First-principles data

| crystal | symmetry | functional | result |
|---|---|---|---|
| Ti2Hf2CN3 | No. 47 | PBEsol | DOS near E_F (about ±0.2 eV) 0.339 states/eV per atom; G_H 190.5 GPa; Young's modulus (Voigt–Reuss–Hill average) 466.1 GPa; Voigt-Reuss-Hill Poisson ratio ν_VRH 0.224; polycrystalline longitudinal sound velocity 7.344 km s⁻¹; v_t (polycrystal) 4.383 km s⁻¹ |
| ZnSnS2 | No. 186 | optB88-vdW | hole effective mass m_h* harmonically averaged over directions 0.604 m0 |